Simulation summary

Within DFT-PBEsol, TeMoO6 in No. 99 (remark: doubtful) is found to have a directional harmonic mean hole mass ⟨1/m_h*⟩⁻¹ of 1.455 m_e. Within revPBE, B2 NiMn in Pm-3m (-1.5% uniaxial strain along [111]) is found to have a mean density of states in a window of roughly ±0.2 eV centred on E_F of 0.746 states/eV per atom, a mean Fermi speed of 3.693 10⁵ m/s, a spin polarization around the Fermi energy of -52.88 %, a maximum local spin moment of 3.589 μB, a strain energy E_s of 2.371 meV atom⁻¹ and a longitudinal stress in uniaxial tension (+) or compression (−) of -3.891 GPa.